When TiCu2Zn3 (P63/mmc) is calculated with r²SCAN, the enthalpy of formation is -0.12 eV/atom.
We ran r2SCAN+rVV10 on C15H11Cl2NO2 (P-1, #2) and found that its enthalpy of formation is -0.16 eV/atom.
We ran r²SCAN on Ge8Mn11 (Pnma, #62) and found that its enthalpy of formation is -0.15 eV/atom.
We ran r²SCAN on CaLiO4P (P31c, #159) and found that its enthalpy of formation is -2.92 eV/atom.
When Ga9Rh2 (P2_1/c, #14) is calculated with r²SCAN, the enthalpy of formation is -0.33 eV/atom.
When ZnNi4O6 (Cmcm) is calculated with r2SCAN+U, the enthalpy of formation is -1.14 eV/atom.
When N2PU2 (P-3m1, #164) is calculated with r²SCAN, the enthalpy of formation is -1.60 eV/atom.
When F12Mn4Na3 (Im-3, #204) is calculated with r2SCAN+U, the enthalpy of formation is -2.94 eV/atom.
When FeNiP (P-62m) is calculated with r²SCAN, the enthalpy of formation is -0.38 eV/atom.
We ran r2SCAN+rVV10 on AgBaTbTe3 (Cmcm, #63) and found that its enthalpy of formation is -1.50 eV/atom.
When MnNa2Se4Th (P2/m, #10) is calculated with r2SCAN+rVV10, the enthalpy of formation is -1.51 eV/atom.
When Ba2LaNb5O15 (P4/mbm, #127) is calculated with r²SCAN, the enthalpy of formation is -3.16 eV/atom.